Simulation summary

Task: estimate the HSE result for a vacancy on the carbon sublattice next to an aluminum-for-silicon substitution in 4H-silicon carbide (4H polytype, charge -2, spin 1/2, on the hexagonal site of Si and the quasi-cubic site of C, about Cs symmetry, nucleus: C with 4 Si at 1.85 to 1.90 Å, 1.9 Å from the atom with the most spin, mean of 2 alike).
Answer: isotropic ¹³C hyperfine coupling constant 5.74 MHz, anisotropic ¹³C HFC A$_{aniso}$ (A∥ = A$_{iso}$ + 2A_aniso) 1.65 MHz, spin density integrated over the atom's Voronoi cell 0.015 electrons, s-orbital spin population in the atom's PAW sphere 0.001 electrons and PAW-sphere p spin population of the atom 0.005 electrons

Q: What does HSE give for a vacancy of C next to a vacancy of C in C in Fd-3m (charge +1, spin 1/2, about Cs symmetry, nucleus: C with 4 C at 1.54 to 1.56 Å, 2.43 Å from the atom with the most spin, mean of 2 alike, the lower in isotropic coupling's size of 2 such) (remark: may be spin-contaminated)?
A: The isotropic ¹³C hyperfine coupling constant is 21.9 MHz, the anisotropic ¹³C HFC A$_{aniso}$ (A∥ = A$_{iso}$ + 2A_aniso) is 3.05 MHz, the spin density integrated over the atom's Voronoi cell is 0.024 electrons, the s-orbital spin population in the atom's PAW sphere is 0.003 electrons and the PAW-sphere p spin population of the atom is 0.015 electrons.